First-principles data

According to DD-PBE0 on HSE06 geometries, the complex formed by a Mg-on-Hf substitution and a Ta-on-Hf substitution (MgHf–TaHf) in ferroelectric orthorhombic hafnium(IV) oxide (charge -2, spin 1/2, about C1 symmetry, nucleus: Hf with 7 O at 2.05 to 2.25 Å, 3.56 Å from the atom with the most spin) (remark: hardly checked against measurements for such a metal; the electron may be partly the host's own; the isotropic part lacks core polarization) has an A_iso(¹⁷⁷Hf) of 8.55 MHz and a ¹⁷⁷Hf anisotropic hyperfine parameter b (A∥ = a + 2b) of -0.26 MHz.
According to r²SCAN on HSE06 geometries, the complex formed by a La-on-Hf substitution and a W-on-Hf substitution (LaHf–WHf) in HfZrO4 (hafnium zirconate) [No. 7] (polar orthorhombic phase, Hf and Zr in alternate (001) planes, charge -1, spin 1, about C1 symmetry, nucleus: Hf with 7 O at 2.04 to 2.24 Å, 3.48 Å from the atom with the most spin) (remark: hardly checked against measurements for such a metal; the isotropic part lacks core polarization) has an A_iso(¹⁷⁷Hf) of 7.25 MHz and a ¹⁷⁷Hf anisotropic hyperfine parameter b (A∥ = a + 2b) of 0.34 MHz.
According to PBEsol on HSE06 geometries, the complex formed by Si on the Hf site and Si on the Hf site (SiHf–SiHf) in HfSiO4 (hafnium(IV) silicate) [No. 141] (charge +3, spin 3/2, about C1 symmetry, nucleus: Hf with 8 O at 2.04 to 2.33 Å, 4.05 Å from the atom with the most spin) (remark: the isotropic part lacks core polarization) has an A_iso(¹⁷⁷Hf) of -7.75 MHz and a ¹⁷⁷Hf anisotropic hyperfine parameter b (A∥ = a + 2b) of -0.04 MHz.
According to HSE06 hybrid DFT, the complex formed by a Hf-on-Al substitution and a N-on-O substitution (HfAl–NO) in theta-aluminum(III) oxide (charge -1, spin 1/2, on the Al site with 6 O at a mean 1.93 Å and the O site with 4 Al at a mean 1.93 Å, about Cs symmetry, nucleus: Hf with 1 N at 2.02 Å and 5 O at 2.04 to 2.29 Å, part of the defect and with the most spin) (remark: hardly checked against measurements for such a metal; the orbital term is left out, and may be large; the isotropic part lacks core polarization) has an A_iso(¹⁷⁷Hf) of 204 MHz and a ¹⁷⁷Hf anisotropic hyperfine parameter b (A∥ = a + 2b) of 9.67 MHz.
At the r²SCAN on HSE06 geometries level, the complex formed by a Ga-on-Zr substitution and a Hf-on-Zr substitution (GaZr–HfZr) in monoclinic zirconium(IV) oxide (charge 0, spin 1/2, about C1 symmetry, nucleus: Hf with 7 O at 2.04 to 2.27 Å, part of the defect, 5.76 Å from the atom with the most spin) (remark: a lower, rearranged state exists; the isotropic part lacks core polarization) shows an A_iso(¹⁷⁷Hf) of -0.15 MHz and a ¹⁷⁷Hf anisotropic hyperfine parameter b (A∥ = a + 2b) of 0.01 MHz.
According to HSE06 hybrid DFT, the complex formed by a Hf-on-Si substitution and a Sn-on-Si substitution (HfSi–SnSi) in alpha-quartz silicon(IV) oxide (charge +1, spin 1/2, about C1 symmetry, nucleus: Hf with 6 O at 1.89 to 2.76 Å, part of the defect, 2.28 Å from the atom with the most spin) (remark: the isotropic part lacks core polarization) has an A_iso(¹⁷⁷Hf) of -20.4 MHz and a ¹⁷⁷Hf anisotropic hyperfine parameter b (A∥ = a + 2b) of -0.36 MHz.
According to DD-PBE0 on HSE06 geometries, Hf on Y's site next to Zr on Y's site in cubic Y2O3 [Ia-3] (charge +1, spin 1/2, on the Y site with 6 O at a mean 2.28 Å and the Y site with 6 O at a mean 2.28 Å, about C1 symmetry, nucleus: Hf with 6 O at 2.09 to 2.13 Å, part of the defect, 4.04 Å from the atom with the most spin) (remark: hardly checked against measurements for such a metal; the isotropic part lacks core polarization) has an A_iso(¹⁷⁷Hf) of 16.6 MHz and a ¹⁷⁷Hf anisotropic hyperfine parameter b (A∥ = a + 2b) of 0.29 MHz.